Simulation summary

YNi2SiP (space group I4mm)
functional: r2SCAN
electronic DOS in a window of about ±0.4 eV centered on the Fermi energy: 0.458 states/eV per atom

TiRuRhAl (space group F-43m)
functional: r2SCAN+SOC
electronic DOS in a window of about ±0.4 eV centered on the Fermi energy: 0.126 states/eV per atom

In6N5As (space group Cm), neutral V_N defect (site 2 of 3), 36-atom supercell
functional: OFR2
computed HOMO-LUMO gap: 0.000 eV

Ti4NbRu5 (space group P4/mmm)
functional: PBEsol
remark: without LO-TO splitting
highest-frequency Γ mode without LO–TO splitting: 363 cm-1

BaAuNiSn2 (space group P4/nmm)
functional: PBEsol
shear modulus (VRH average): 28.33 GPa
E_VRH: 75.60 GPa
C11: 125.9 GPa
C12: 32.89 GPa
C13: 64.44 GPa
C33: 111.0 GPa

MoAl(110) (space group Fd-3m), 8.7 Å thick
functional: v2-sregTM
computed bandgap: 0.00 eV

SrO6Br2 (space group Cc), S substituting for O (site 6 of 6), 1 in 24
functional: PBEsol
substitutional energy: 1.96 eV

Ba2YPd3Sb4 (space group C222), Pt_Pd defect (4-fold site), 1 out of 9
functional: PBEsol
electronic DOS in a window of about ±0.4 eV centered on the Fermi energy: 0.375 states/eV per atom

Ga4AlPSb4 (space group Cm)
functional: r2SCAN
atomic volume: 27.2 Å^3/atom

MgPb3SnS5 (space group Cm), neutral Mg_i defect, 30-atom cell, chemical potentials of the pure elements
functional: vdW-DF3-opt1
remark: doubtful: it includes the strain energy of another functional's geometry
E_form: 0.18 eV

SrTl(110) (space group Pm-3m), 17.0 Å thick
functional: r2SCAN+D3(BJ)
electron work function: 2.91 eV

Au7CuAl2(100) (space group I4/mmm), 4.1 Å thick
functional: SG4
remark: doubtful
electron work function: 4.70 eV

δ-Al3Ni2, Zr_Al defect (6-fold site), 1 out of 18
functional: SCAN
remark: doubtful: it includes the strain energy of another functional's geometry
substitutional energy: 1.52 eV

CoAl12(001) (space group Im-3), 7.4 Å thick
functional: PBEsol+DMFT
largest screened d-shell local moment in the paramagnetic phase: 0.108 μ_B
maximum instantaneous local moment of a d shell: 1.349 μ_B
quasiparticle mass renormalisation: 1.050

Mg3Ir2PdIn3 (space group P-62m), (10-10) surface, 19.9 Å film
functional: PBEsol
electron work function: 4.19 eV

NbW2Mo4 (space group Fmmm), (110) surface, 6.4 Å film
functional: LDA
electronic DOS in a window of about ±0.2 eV centered on the Fermi energy: 0.989 states/eV per atom